First-principles data

rev-vdW-DF2 run on CH₂NC(CH₃)NCH adsorbed on the Al/Ru-terminated RuAl(110) surface (remark: some starts fell apart, so it may be short-lived) finished: shortest C–Ru bond length between adsorbate and surface = 2.06 Å, shortest N–Al bond length between adsorbate and surface = 1.91 Å, shortest N–Ru bond length between adsorbate and surface = 2.12 Å, longest C-N bond length in the adsorbate = 1.46 Å, intra-adsorbate C–C bond length = 1.50 Å
rev-vdW-DF2 run on ethanoic acid adsorbed on an uncovered ruthenium (101̄0) surface, coverage 1.09 per nm², intact finished: shortest bond from adsorbate C to surface Ru = 2.13 Å